Computed values

Within SevenNet-l3i5 (machine-learned potential), neutral Sc on the Ag site (Sc_Ag) (site 2 of 2) in Sc₃PdAg₃O₈ (space group C2/m, No. 12) (pure-element reservoirs, 30-atom supercell) is found to have a defect formation energy of -5.5 eV. A neutral Sr monovacancy (V_Sr) in SrRu₂IrGa₄ (space group R-3m, No. 166) (pure-element reservoirs, 32-atom supercell) was studied in optB88-vdW (remark: doubtful: it includes the strain energy of another functional's geometry), where its defect formation energy equals 3.3 eV. Within SevenNet-l3i5 (machine-learned potential), neutral O at an interstitial site (Oᵢ) in Sr₂Au₆Zn₃ (space group R-3c, No. 167) (pure-element reservoirs, 44-atom supercell) is found to have a defect formation energy of -1.2 eV. A neutral Al vacancy in InGa2AlAs4 (space group I-42m) (32-atom cell, from the pure elements) was studied in PBEsol, where its defect formation energy equals 3.4 eV. Within PET-MAD-S 1.6 (machine-learned potential), neutral interstitial Ti (Tiᵢ) in ScZrTi₂P₂ (space group I4mm, No. 107) (pure-element reservoirs, 30-atom supercell) is found to have a defect formation energy of 5.3 eV. Within PET-OMAD-S (machine-learned potential), a neutral Cu monovacancy (V_Cu) in Ag₅Cu₂ (space group C2/m, No. 12) (35-site supercell, μ_Cu at the Cu-rich limit) is found to have a defect formation energy of 0.7 eV. A neutral Nb monovacancy (V_Nb) (next to 2 As and 4 P) in ordered NbAs₀.₂₅P₀.₇₅ (space group Pc, No. 7) (pure-element reservoirs, 32-atom supercell) was studied in LDA (remark: doubtful: it includes the strain energy of another functional's geometry), where its defect formation energy equals 4.5 eV. A neutral Co monovacancy (V_Co) in Ru₂CoNi₂Al₃ (space group R3m, No. 160) (pure-element reservoirs, 32-atom supercell) was studied in HSE06 (remark: doubtful: it includes the strain energy of another functional's geometry), where its defect formation energy equals 1.7 eV. Within SevenNet-l3i5+D3(BJ) (machine-learned potential), a neutral Te monovacancy (V_Te) (site 2 of 2) in a sheet of ordered MoS₀.₅Se₀.₅Te (pure-element reservoirs, 36-atom supercell) is found to have a defect formation energy of 1.6 eV. Within vdW-DF-C09, a neutral Zn monovacancy (V_Zn) in Sn₂ZnO₃ (space group Pmn2₁, No. 31) (pure-element reservoirs, 24-atom supercell) (remark: doubtful: it includes the strain energy of another functional's geometry) is found to have a defect formation energy of 2.4 eV. Within r2SCAN+rVV10, a neutral Ga monovacancy (V_Ga) in RhZn₂Ga (space group P4/mmm, No. 123) (pure-element reservoirs, 32-atom supercell) (remark: doubtful) is found to have a defect formation energy of 0.9 eV. A neutral S monovacancy (V_S) (next to 3 Mo) in ordered W₀.₂₅Mo₀.₇₅STe (space group Pmm2, No. 25) (pure-element reservoirs, 24-atom supercell) was studied in rVV10, where its defect formation energy equals 3.1 eV.